Xe (Fm3̄m, no. 225)
functional: HSE06+D3
energy relative to hcp: -0.02 meV atom⁻¹

face-centered cubic Ar
functional: rVV10
energy relative to hcp: 0.10 meV atom⁻¹